{"compound": "Ca3ZnMnO6", "space_group": "R-3c", "method": "HSE", "ε∞": 4.16, "refraction index": 2.04, "birefringence δ": 0.119, "reflectivity below the band gap": 0.117, "electronic polarizability [Å³ per formula unit]": 15.6}
{"compound": "NaB(OH)4", "space_group": "P21/c", "method": "HSE", "ε∞": 2.17, "refraction index": 1.47, "birefringence δ": 0.043, "reflectivity below the band gap": 0.037, "electronic polarizability [Å³ per formula unit]": 5.62, "measured": "NaB(OH)4 (P-1): refractive index = 1.439 (at 589 nm, least principal value)"}